Calculated properties

Calculations on HgPbSe2 (space group P-4m2) (+3% biaxial strain in the (110) plane, other dimensions held) with DFT (r2SCAN) yield a computed band gap of 0.42 eV.
Calculations on Sc$_3$C$_2$ (space group P$\bar{3}$m1) with PET-MAD-S 1.6 (machine-learned potential) (remark: doubtful: it relaxed to a cell whose proportions differ from the given one's by over 8%) yield a volume of 15.5 Å³ per atom.
Calculations on In3Ga3Sb2P4 (space group Cm) (+0.8% biaxial strain in the (001) plane) with DFT (r2SCAN) yield a volume of 25.8 Å³ per atom.
Calculations on Ba2Sr2AsSbCl2 (space group No. 10) with r²SCAN+D3(BJ)-ATM yield a volume of 35.6 Å³ per atom.
Calculations on ScAlPAs (space group R3m) (+1% biaxial strain in the (11-20) plane) with DFT (r2SCAN) yield an energy relative to the unstrained cell of 1.851 meV/atom and a mean in-plane stress, positive in tension of 1.216 GPa.
With PBEsol+SOC, we obtain for FeSb2 (space group I4/mcm) a net moment of 0.77 μB per atom.
With DFT (r2SCAN), we obtain for LaRhSn3 (space group I4mm) an energy of formation of -0.70 eV per atom.
With N12, we obtain for TiSi4TaC6 (space group P3m1) (+1.2% biaxial strain in the (10-10) plane) a computed band gap of 0.00 eV.
With optB88-vdW, we obtain for YRu (space group P6$_3$/mmc) a volume of 22.9 Å³ per atom.
With DFT-PBEsol, we obtain for Mg2FeH6 (space group Fm-3m) (at 5 GPa) a shear modulus (Hill average) of 73.45 GPa, a Young's modulus (Hill average) of 178.3 GPa, an elastic constant C11 of 199.6 GPa, an elastic constant C12 of 55.87 GPa and an elastic constant C44 of 74.51 GPa.
Calculations on NbNi$_2$ (space group Immm) with MS1 yield a density of states within about 0.2 eV of the Fermi level of 0.696 states/eV per atom and a mean Fermi velocity of 3.715 10⁵ m/s.
With hybrid DFT (HSE06), we obtain for BaCuP (space group P6$_3$/mmc) an energy of formation of -0.88 eV per atom.
Calculations on AuCuHgGeS$_4$ (space group I$\bar{4}$) with hybrid DFT (HSE06) yield a volume of 21.4 Å³ per atom.
Calculations on ScCoAl5 (space group P4/mmm) with hybrid DFT (HSE06) (remark: doubtful: it includes the strain energy of another functional's geometry) yield an energy of formation of -0.45 eV per atom.
With hybrid DFT (HSE06), we obtain for Sn7C (space group Pm) (+1.8% shear strain between [001] and [010]) a computed band gap of 0.00 eV.
With SevenNet-0 (machine-learned potential), we obtain for YRhTe (space group F-43m) an energy of formation of -1.08 eV per atom.
Calculations on Ni$_3$Ge (space group P6$_3$/mmc) (-1.2% uniaxial strain along [1-100]) with DFT (r2SCAN) yield a density of states within about 0.2 eV of the Fermi level of 0.678 states/eV per atom, an energy relative to the unstrained cell of 1.282 meV/atom and a uniaxial stress, positive in tension of -3.013 GPa.
Calculations on HfTi4Se10 (space group P-3m1) with rVV10 yield a volume of 23.1 Å³ per atom.
Calculations on ZnCd$_3$O$_4$ (space group Pm$\bar{3}$m) with DFT (LDA) yield an energy of formation of -1.25 eV per atom.
Calculations on SrPbWO$_6$ (space group P312) with optB86b-vdW yield an energy of formation of -2.12 eV per atom.
With PET-OMat-S (machine-learned potential), we obtain for Ga$_2$AlBP$_4$ (space group R3m) (-1.5% biaxial strain in the (11-20) plane) a volume of 18.1 Å³ per atom.
With DFT (r2SCAN), we obtain for Al3N2P (space group Imm2) (+0.8% biaxial strain in the (001) plane) a longest distance from Al to its first shell of neighbours of 1.959 Å and a strain normal to the (001) plane of -0.907 %.
With vdW-DF3-opt1, we obtain for fluorite CaF$_2$ a lowest optical phonon at the zone centre (negative if imaginary) of 261.7 cm⁻¹.
Calculations on K$_2$CoF$_2$Br$_2$ (space group C2/m) (+1% biaxial strain in the (001) plane) with DFT-PBEsol (remark: doubtful: the cell isn't fully relaxed) yield a net moment of 0.43 μB per atom.
With MACE-MPA-0 (machine-learned potential), we obtain for NiAlCu$_2$ (space group I$\bar{4}$m2) a shear modulus (Hill average) of 58.28 GPa, a Young's modulus (Hill average) of 154.3 GPa, an elastic constant C11 of 183.3 GPa, an elastic constant C12 of 108.2 GPa, an elastic constant C13 of 137.9 GPa and an elastic constant C33 of 184.5 GPa.
Calculations on CaAuAs (space group Amm2) with DFT-PBEsol yield a density of states within about 0.4 eV of the Fermi level of 0.273 states/eV per atom.
Calculations on KMg$_4$P$_3$ (space group R$\bar{3}$m) with hybrid DFT (HSE06) yield a lowest optical phonon at the zone centre (negative if imaginary) of 93.08 cm⁻¹.
Calculations on La$_5$YSnSiC$_2$ (space group Immm) with DFT (r2SCAN) yield a volume of 27.0 Å³ per atom.
Calculations on CaCoOS (space group Cmc2$_1$) with DFT (r2SCAN) yield a net moment of 0.00 μB per atom.
Calculations on Ga7As4Sb3 (space group R3m) with BEEF-vdW (remark: doubtful: it includes the strain energy of another functional's geometry) yield an energy of formation of -0.22 eV per atom.
With SevenNet-l3i5 (machine-learned potential), we obtain for Ag$_2$CdZn$_3$AlGaS$_8$ (space group P1) an energy of formation of -0.70 eV per atom.
With PET-OMat-S (machine-learned potential), we obtain for Sc3InN4 (space group I4/mmm) (at 3 GPa) a lowest optical phonon at the zone centre (negative if imaginary) of 173.8 cm⁻¹, a mean lattice thermal conductivity at 300 K of 15.78 W/(m K), a lattice thermal conductivity across the c axis at 300 K of 16.59 W/(m K), a lattice thermal conductivity along the c axis at 300 K of 14.17 W/(m K) and a mean lattice thermal conductivity at 300 K with a single isotope of each element of 15.79 W/(m K).